Task: estimate the LDA result for BaAg2 (Imma, #74).
Answer: K0 50 GPa

Q: What does r²SCAN give for AgZnGaS3 (Cm, #8)?
A: The K0 is 71 GPa.

Q: What does r²SCAN give for AuCu3-type ScGa3?
A: The K0 is 83 GPa.

Q: What does r²SCAN give for HfGe2O6 (C2/c, #15)?
A: The K0 is 90 GPa.

Task: estimate the r²SCAN result for Al9Sb8N (P1, #1).
Answer: K0 58 GPa

Task: estimate the r²SCAN result for Ca2ZnAs2 (Cmc21).
Answer: K0 52 GPa

Q: What does r²SCAN give for W3O8 (Pbam, #55)?
A: The K0 is 209 GPa.

Task: estimate the r²SCAN result for Na2CuTaSe4 (P-42m, #111).
Answer: K0 12 GPa

Task: estimate the PBEsol result for Ga2Al3O8 (C2/m, #12).
Answer: K0 181 GPa

Task: estimate the r²SCAN result for Hg2Ru2O7 pyrochlore.
Answer: K0 182 GPa

Q: What does r²SCAN give for Zr2Al4C5 (R-3m, #166)?
A: The K0 is 193 GPa.

Q: What does r²SCAN give for Ruddlesden-Popper Ba2SnO4 (I4/mmm)?
A: The K0 is 110 GPa.

Q: What does r2SCAN+rVV10 give for AuScS2 (R-3m, #166)?
A: The K0 is 74 GPa.

Q: What does r2SCAN+U give for BaTb2NiO5 (Immm, #71)?
A: The K0 is 145 GPa.

Q: What does r²SCAN give for Hf4N3 (R-3m, #166)?
A: The K0 is 236 GPa.

Task: estimate the r²SCAN result for Sb3Te2 (P-3m1, #164).
Answer: K0 26 GPa